PtPdLaGe$_2$ in P4/nmm, no. 129 by r²SCAN → imaginary part of the interband dielectric function at 0.5 eV 52, imaginary part of the interband dielectric function at 0.75 eV 51, imaginary part of the interband dielectric function at 1 eV 33, imaginary part of the interband dielectric function at 1.25 eV 25, imaginary part of the interband dielectric function at 1.5 eV 19, imaginary part of the interband dielectric function at 2 eV 11
AlMgLa$_3$S$_7$ in P6$_3$, no. 173 by r²SCAN → average net Bader charge per La atom 1.97 e, average net Bader charge per Mg atom 1.69 e, average net Bader charge per Al atom 2.35 e, average net Bader charge per S atom -1.42 e
Bi$_2$Sn$_3$AgCa$_3$ in P$\bar{6}$2m, no. 189 by r2SCAN+rVV10 → width of the photon-energy range with hyperbolic dispersion 0.00 eV, average interband dielectric loss factor ε″ over the 800–2500 nm band 26
Al$_2$BaTe$_4$ in I4/m, no. 87 by r2SCAN+rVV10 → average Bader volume of Ba 32.5 Å3, average Bader volume of Al 8.0 Å3, average Bader volume of Te 48.4 Å3
In$_5$Ni$_2$Y in Immm, no. 71 by r²SCAN → real part of the dielectric function at 633 nm -2.1, imaginary part of the dielectric constant at a wavelength of 633 nm 26
CsNaVCl6 in C2 by HSE → computed energy gap 2.46 eV
TmPm$_2$Cs$_3$Te$_6$ in C2/m, no. 12 by r2SCAN+rVV10 → formation enthalpy -1.66 eV/atom
Np$_3$Tl$_4$KO$_{12}$ in Im$\bar{3}$m, no. 229 by r²SCAN → NN Np–O separation 1.84 Å, NN K–O separation 2.53 Å, NN Tl–O separation 3.09 Å
TiBaGeO$_5$ in C2/c, no. 15 by HSE → computed direct gap E$_g$^dir 4.37 eV, computed band gap including spin-orbit coupling 4.26 eV
C$_{24}$H$_8$O$_6$ in P2$_1$/c, no. 14 by r2SCAN+rVV10 shifted to the HSE06 gap → computed offset of the absorption onset above the band gap 0.02 eV, absorption threshold for vertical transitions at α = 10 μm⁻¹ 1.68 eV, ideal PCE at 0.5 μm absorber thickness (direct transitions only) 24.6 %
IrZr$_2$Hf in I$\bar{4}$2m, no. 121 by r²SCAN → density of states at the Fermi energy including spin-orbit interaction 0.96 per eV per atom, E$_{coh}$ with spin-orbit coupling 6.48 eV/atom
C$_9$H$_{20}$LiN$_3$O$_2$S in P$\bar{1}$, no. 2 by r2SCAN+rVV10 → Li-site V$_{zz}$ -0.065 ×10²¹ V/m², EFG asymmetry (Li) 0.52, Li quadrupolar coupling magnitude 0.063 MHz, Li NQR frequency ν$_{NQR}$ (highest line) 0.033 MHz, S-site V$_{zz}$ 2.75 ×10²¹ V/m², EFG asymmetry (S) 0.92
AlCuSrBa in R3m, no. 160 by r2SCAN+rVV10 → B$_0$ 15 GPa
Sc$_{12}$C$_5$O in C2/m, no. 12 by r²SCAN → elastic stiffness constant C$_{46}$ -11.9 GPa
YZn11Al in C2/m by r²SCAN → formation enthalpy -0.20 eV/atom
BiNbZr$_2$ in P4/mmm, no. 123 by r²SCAN → maximum ρλ over the transport axes 16.9 ×10⁻¹⁶ Ω m²
Na$_2$SbAsTe$_4$ in P2/m, no. 10 by r2SCAN+rVV10 → electron m* (∥ b) 0.11 m₀, electron effective mass along the a axis 0.14 m₀, m$_e$* (⊥ ab) 0.63 m₀
AmP$_7$ in P2$_1$/c, no. 14 by r²SCAN → largest sphere-integrated spin magnetic moment 6.37 μB, ΔE (lowest non-altermagnetic order minus lowest altermagnetic order) -4.6 meV per magnetic atom
Al$_2$GaV$_2$ in C2/c, no. 15 by r²SCAN → vanadium 3d density of states at the Fermi energy per eV per vanadium atom 0.77, gallium 4s density of states at the Fermi energy per eV per gallium atom 0.023, gallium 4p density of states at the Fermi energy per eV per gallium atom 0.15, aluminum 3p density of states at the Fermi energy per eV per aluminum atom 0.13
Fe$_2$NaBr$_8$ in P$\bar{1}$, no. 2 by HSE → computed direct gap E$_g$^dir 1.52 eV
GaRu$_5$Sc$_4$ in P4/mmm, no. 123 by r²SCAN → R at λ = 450 nm 43 %, R at λ = 550 nm 38 %, R at λ = 633 nm 39 %, R at λ = 650 nm 42 %
Li2NpPuBr8 in P-1 by r2SCAN+rVV10 → formation enthalpy -1.80 eV/atom
FeF3·9H2O in R3 by r2SCAN+U+rVV10 → E above hull 7 meV per atom, density 1.67 g/cm3
ZnCu$_2$GeTe$_3$S in Cm, no. 8 by r2SCAN+rVV10 → Cu-site V$_{zz}$ -1.95 ×10²¹ V/m², EFG asymmetry (Cu) 0.35, Cu quadrupolar coupling magnitude 10.4 MHz, Cu NQR frequency ν$_{NQR}$ (highest line) 5.28 MHz, Zn-site V$_{zz}$ 1.61 ×10²¹ V/m², EFG asymmetry (Zn) 0.48